{"compound": "Hf₂Sn", "space_group": "I4/mcm", "method": "PBEsol", "K0 [GPa]": 123}
{"compound": "Mg₃YAu₄", "space_group": "P4/mmm", "method": "PET-OMAD-S (machine-learned potential)", "K0 [GPa]": 87}
{"compound": "Mg2SnGeP4", "space_group": "I-4", "method": "r2SCAN", "K0 [GPa]": 68}
{"compound": "CdAlSbS", "space_group": "R3m", "method": "MACE-MPA-0+D3(BJ) (machine-learned potential)", "K0 [GPa]": 53}
{"compound": "thortveitite-type Cd₂V₂O₇", "method": "PBEsol", "K0 [GPa]": 94}
{"compound": "Hf₂C", "space_group": "Fd3̄m", "method": "PET-OMAD-S (machine-learned potential)", "K0 [GPa]": 135}
{"compound": "Al₂NP", "space_group": "Pmc2₁", "method": "PBEsol", "K0 [GPa]": 128}
{"compound": "HfCuSn", "space_group": "P6̄m2", "method": "SevenNet-l3i5 (machine-learned potential)", "K0 [GPa]": 117}